Simulation summary

Task: estimate the LDA result for La4Te2Se2HF3 in Cm, no. 8 (remark: doubtful: it includes the strain energy of another functional's geometry).
Answer: mixing energy relative to La2TeSeH2 and La2TeSeF2 in the P-6m2 structure 3.366 meV atom⁻¹